the reactant complex of the gas-phase reaction Hf(MeCp)2(CH3)2 + SiF(OH)(OSiH3)2 → Hf(OSiF(OSiH3)2)(MeCp)2(CH3) + CH4, singlet; second reactant: a molecular model of a silanol beside a fluoride; surface modeled: silica | ωB97X-D3(BJ) | H-C distance (bond that the reaction forms) 2.11 Å | H-C Mayer bond order (bond that the reaction forms) 0.11
sapphire (Al2O3), manganese hopping between interstitial positions, path: the lowest for long-range travel within one plane, charge +1 | PBEsol (remark: a change of spin could lower the barrier; a rival form or path lies close; not checked against measurements) | migration volume (positive if pressure raises the barrier) 9.0 Å³